First-principles data

When the gas-phase dissociation CHFBrI⁻ (in loosely held pieces) → CFBrI⁻ + H is calculated with ωB97M-V//ωB97X-D3(BJ) (remark: not checked against measurements), the 0 K dissociation energy is 2.96 eV. We ran r2SCAN on shear displacement of 1/6[11-2] across the (111) slip plane in GaAs [F-43m, no. 216] (glide set, hole-doped to 2×10²⁰ h⁺/cm³) and found that its length of the slip vector, b is 2.314 Å. When the gas-phase dissociation GeMe3(Me-amd) → GeMe3 + Me-amd (Me-amd: N,N'-dimethylacetamidinato) is calculated with r²SCAN-D4//ωB97X-D3(BJ) (remark: not checked against measurements), the ΔE_diss(0 K) is 3.09 eV. We ran rev-vdW-DF2 on CH2NH adsorbed on Co(0001) and found that its change in zero-point energy upon adsorption is 0.03 eV, its adsorbate net charge from Bader charge analysis is -0.49 e, its adsorbate-induced work function change, one adsorbate per 0.85 nm² is -0.75 eV and its wavenumber of the stiffest harmonic adsorbate mode is 3364 cm^-1. We ran HSE06 on r²SCAN+rVV10 geometries on rocksalt-structured AlN with substitutional Yb at a cation fraction of 4.17% (zero external stress, random alloy modelled by one Al46Yb2N48 SQS) (remark: not checked against measurements; 4f levels left out) and found that its ΔEv relative to wurtzite (anion alignment) is 0.95 eV and its conduction band minimum relative to that of the wurtzite phase, anion-aligned is 0.87 eV. We ran r²SCAN+rVV10 on rev-vdW-DF2 geometries on an ordered monolayer of the phosphonic acid C18H39O3P (R-PO(OH)2 → RPO3H* + ½ H2, R = octadecyl) on clean tantalum (110) surface (3.72 × 10¹⁴ molecules/cm², 2 per cell) (remark: this kind of calculation missed its lab check; such changes were mostly too negative) and found that its work function change upon coating is -2.54 eV. When CH2N* → HCN* + H* on the Al-terminated Al3Ti(110) surface is calculated with r²SCAN+rVV10//rev-vdW-DF2 (remark: the same calculation in rev-vdW-DF2 missed its lab check), the activation barrier relative to the adsorbed reactant is 1.26 eV. When Re3N [P-6m2, no. 187] is calculated with PBEsol (remark: not checked against measurements), the ballistic-limit conductance per cross-sectional area, current crossing the (0001) plane is 1.00 ×10¹⁵ S/m², the ballistic-limit conductance per cross-sectional area, current crossing the (10-10) plane is 0.741 ×10¹⁵ S/m², the ballistic-limit conductance per cross-sectional area, current crossing the (11-20) plane is 0.751 ×10¹⁵ S/m², the ballistic-limit conductance per cross-sectional area, current crossing the (10-11) plane is 0.831 ×10¹⁵ S/m² and the mean ballistic G/A, averaged over all planes is 0.898 ×10¹⁵ S/m². We ran a collision-limit estimate on PBE0-D3(BJ) on the gas-phase reaction PtCp2 → PtCp + Cp (remark: not checked against measurements) and found that its common logarithm of an upper bound on the high-pressure-limit rate constant in s⁻¹ at 200 °C is -14.9, its common logarithm of an upper bound on the high-pressure-limit rate constant in s⁻¹ at 300 °C is -8.7 and its common logarithm of an upper bound on the high-pressure-limit rate constant in s⁻¹ at 400 °C is -4.3. We ran PBEsol on Ruddlesden-Popper-type Ba3Hf2O7 (stress-free I4/mmm crystal, undistorted RP cell directions, a no longer than b) (remark: not checked against measurements) and found that its average bond angle at the anions bridging octahedra is 178.9 °. We ran a mean-field microkinetic model on r²SCAN+rVV10//rev-vdW-DF2 (worse than guessing on published processes) on thermal ALD of Rh on Rh(111) from Rh(acac)3, then SiH4 (doses: 10 Pa for 2 s then 100 Pa for 10 s, with 5 s purges, acac: acetylacetonate) (remark: this model missed its lab check; the model has no sink for the precursor's carbon, so any that stays limits growth; the slab's lower magnetic state isn't used; no growth of Rh, with solid Rh3Si4 favoured; that may be false, as this functional puts deposition too far uphill) and found that its net Rh atom uptake per ALD cycle at 100 °C is 0.00 atoms/nm². When O-vacancy defect in an a-In-Zn-O film composition of In:Zn = 1:1 (atomic) (realization no. 5 of the 162-atom cell, electron chemical potential at the CBM, atomic reference ½O2) is calculated with r2SCAN (remark: a learned potential made the glass; not checked against measurements), the lowest defect formation energy over all sites, charge state 0 is 2.72 eV. We ran CCSD(T)//PBE0-D3(BJ) on the gas-phase reaction Mo(CO)5(PH3) → Mo(CO)5 + PH3 and found that its BDE_298 is 143.0 kJ mol⁻¹. We ran LAK on r²SCAN geometries on an In atom (neighbours O at 2.05, 2.05, 2.11, 2.17 and 2.38 Å; nearest metal In at 3.16 Å; 3.01 Å from the defect) at an O vacancy (charge +1; the missing O was bonded to 3 In; nearest metals In at 2.2 Å, In at 2.3 Å, In at 3.0 Å, Zn at 3.2 Å and In at 3.7 Å) in InGaZnO4 in a low-density amorphous state at 4.75 g/cm³ (remark: a learned potential made the glass; this form is never the stable one in HSE06) and found that its Ns↑ − Ns↓ in the atom's PAW sphere is 0.007 electrons, its α minus β p-electron population in the atom's PAW sphere is -0.001 electrons and its d component of the site-projected spin magnetisation (PAW sphere) is 0.000 electrons. We ran r²SCAN+rVV10 on free-standing pristine monolayer 1T-PtSe2 and found that its in-plane lattice constant is 3.688 Å. When the reaction MoCl5 → MoCl4* + Cl* at a full inhibitor layer of pyrrole (bound by pyrrole → C4H4N* + ½ H2; 4.7 per nm²) on pristine W(110) (slab cell with a surface area of 1.48 nm²) is calculated with r²SCAN+rVV10 (remark: not checked against measurements), the energy of the adsorbed products relative to the separated reactants is -1.41 eV. We ran transition-state theory on r²SCAN+rVV10 on the reaction Si-O + HBr → Si-Br + H-O of one molecule with one Si-O bond in carbon-doped oxide (SiCOH) with two CH3 for every three Si (amorphous Si27C18O45H54 model) (at a typical Si–O–Si linkage of 139°, breaking bond 1.62 Å, target Si bonded to 4 O, leaving O to 2 Si) (remark: not checked against measurements; the glass is a bond-switching model; may be several orders of magnitude too high; rough, as the saddle's unstable mode wasn't resolved; no tunnelling or back reaction) and found that its log10(k/s⁻¹) at 25 °C, with the molecule already next to the bond is -15.6 and its reaction rate per bond at 25 °C in equilibrium with a gas reservoir at 1 bar (log10 of the value in s⁻¹) is -17.1. When vanadium substituting for Ca in CaF2 [Fm-3m, no. 225] is calculated with r²SCAN with HSE06 band edges (remark: less sure for a partly filled d or f shell; a charge may not be stable; an unsure finite-size correction; the host's gap may be too narrow; this method missed its lab check), the (-3/-2) charge transition level above the VBM is 9.43 eV and the (-3/-2) charge transition level below the CBM is 0.01 eV. When an O vacancy holding two H in amorphous In-Ga-Zn oxide (In:Ga:Zn = 3:2:1) (mean over sites, Fermi level at the conduction band minimum, against ½O2 and ½H2) is calculated with HSE06 (relaxed in HSE06) (remark: a learned potential made the glass; not checked against measurements), the ΔEf (charge +2) is 2.51 eV and the ΔEf (charge 0) is 3.91 eV. We ran optB88-vdW//r²SCAN+rVV10 on the reaction MoO2Cl2 → MoO2Cl2* (between the inhibitors) at a full inhibitor layer of butylamine (bound by BuNH2 → C4H10N* + ½ H2; 5.9 per nm²), less one molecule per cell, on bare Mo(110) (1.54 nm² cell) (remark: not checked against measurements; the inhibitors move aside, over an unknown barrier) and found that its energy of the adsorbed products relative to the separated reactants is -3.52 eV. We ran r²SCAN-D4//PBE0-D3(BJ) on the gas-phase reaction (CH3)2NNH2 → N(CH3)2 + NH2 (remark: not checked against measurements) and found that its ΔH_rxn at 298 K is 225.1 kJ mol⁻¹. When the product complex for the gas-phase ligand-exchange reaction Al(CH3)2Cl + SiH2Cl2 → Al(CH3)Cl2 + SiH2ClCH3 (2S+1 = 1) is calculated with ωB97X-D3(BJ), the entropy with respect to the infinitely separated reactants (298 K, 1 bar) is -166.9 J/(mol K), the internuclear distance R(Al–Cl) of the additional bond between the two reactant fragments is 2.45 Å, the Al–Cl Mayer BO (additional inter-reactant bond) is 0.42 and the sum of Hirshfeld charges on the atoms of the first reactant is -0.02 e. We ran harmonic transition-state theory on r²SCAN+rVV10//rev-vdW-DF2 on Co(CH2CHCH2)(CO)* → Co(CH2CHCH2)* + CO* on Si-terminated CoSi2(111) (remark: the same calculation in rev-vdW-DF2 missed its lab check on barriers) and found that its log10 of the forward rate coefficient in s⁻¹ at 200 °C is 9.0, its log10 of the forward rate coefficient in s⁻¹ at 300 °C is 9.7, its log10 of the forward rate coefficient in s⁻¹ at 400 °C is 10.2 and its base-10 logarithm of the per-site reverse rate constant in s⁻¹ at 300 °C and unit coverages is 4.8. When the reaction O-H* + AlCl3 → O-AlCl2* + HCl on amorphous SiO2 surface bearing 4.1 OH groups per nm² (10 Pa gas pressure, 1.45 nm² cell) is calculated with transition-state theory on HSE06-D3(BJ)//r²SCAN+rVV10 (remark: r2SCAN+rVV10 missed its lab check on sticking probabilities; one patch of a glass that a learned potential made; the adsorbed and transition states count from slightly different forms of the surface; the slab has a lower form), the log10 of the net rate per site in s⁻¹ at 150 °C, ignoring competing reactions is 3.6, the log10 of the net rate per site in s⁻¹ at 250 °C, ignoring competing reactions is 4.3, the log10 of the net rate per site in s⁻¹ at 350 °C, ignoring competing reactions is 4.3 and the log10 of the net rate per site in s⁻¹ at 450 °C, ignoring competing reactions is 4.2.